Simulation summary

crystal  space group  case  method  remark  result
HCOOH(a) → HCO(a) + OH(a) on fluorine-precovered molybdenum (321) at 10.8 F nm⁻²  -  slab cell with a surface area of 1.11 nm²  harmonic transition-state theory on optB88-vdW//rev-vdW-DF2  the same calculation in rev-vdW-DF2 missed its lab check on clean surfaces' barriers  log10 of the forward rate constant in s⁻¹ at 200 °C 7.3; log10 of the forward rate constant in s⁻¹ at 300 °C 8.1; log10 of the forward rate constant in s⁻¹ at 400 °C 8.6
niobium metal (Nb)  Im-3m, No. 229  free-standing (110) slab, 1.17 nm thick,, thickness: 5 atomic layers, adsorbate: F (ordered, top side only), coverage: 6.4 atoms/nm²  RPBE on rescaled r2SCAN geometries  not checked against measurements  [E(slab + n F) − E(slab) − (n/2) E(F2)]/n without ZPE -4.32 eV
tantalum monocarbide (TaC)  Fm-3m, No. 225  vacancy-mediated migration of Ir, substitutional on the C site, paired with V_C  RPBE on r2SCAN geometries  not checked against measurements; activation energies built on it missed their lab check  migration barrier in all three dimensions 2.81 eV; energy of the highest solute–vacancy exchange transition state above the lowest-energy solute–vacancy pair 1.94 eV
Mg solute at the Σ5(210)[001] STGB in fcc Al  -  1 solute atom per 0.89 nm²  PBEsol  the same calculation in r2SCAN missed its lab check  energy change on moving the solute from a substitutional site in bulk Al to the most stable segregation site -0.33 eV
gas-phase dissociation MnCp(CO)(PF3) → Mn(CO)(PF3) + Cp  -  -  ωB97M-V//ωB97X-D3(BJ)  not checked against measurements; a ground state's spin is unsure  bond cleavage energy at 0 K 3.97 eV
Zn_Al defect near the interface between amorphous Al2O3 and the amorphous InGaZnO4 beneath it  -  d = 0.9 Å from interface 1 into a-Al2O3, local coordination 4 × O  HSE06  one site in one model; a metastable level; includes a wider rearrangement of the stack; involves a charge at which the stack's own anions bond to each other; not converged with the cell's size; this method missed its lab check; includes rebonding  mass-weighted distortion ΔQ (+1/0) 9.0 amu^½ Å
Sn on B's site beside O on N's site in free-standing monolayer h-BN  -  -  HSE06  the conduction band edge is a weakly bound state; such values missed their lab check  trap depth Ec − Et (0/1+) 6.06 eV; trap depth Ec − Et (1−/0) 0.52 eV
gaseous GeMe3F  -  name: fluorotrimethylgermane  binary-encounter-Bethe (BEB) theory on G0W0 levels//ωB97X-D3(BJ)  not checked against measurements  electron collisional ionisation rate coefficient in a Maxwellian plasma with kT_e = 2 eV 1.8e-16 m³/s; electron collisional ionisation rate coefficient in a Maxwellian plasma with kT_e = 3 eV 1.8e-15 m³/s; electron collisional ionisation rate coefficient in a Maxwellian plasma with kT_e = 5 eV 1.4e-14 m³/s; electron collisional ionisation rate coefficient in a Maxwellian plasma with kT_e = 10 eV 8.6e-14 m³/s